Formula & Symmetry & System & Method & Result \\
\hline
Ba4HgCdSn2 & R-3m & (10-10) surface, 3.5 Å film & HSE06+D3(BJ)-ATM & calculated band gap 0.0 eV \\
As$_{2}$Se$_{3}$ & - & two-dimensional (2D) nanosheet & DFT (LDA) & electron affinity 3.7 eV \\